Calculated properties

Crystal  Space group  Method  Surface energy [J/m²]
trigonal Fe10Co3Si11(11-20)  P3, no. 143  DFT-r2SCAN  2.2
rhombohedral MgZnTeSe(01-18)  R3m, no. 160  r2SCAN+rVV10  0.5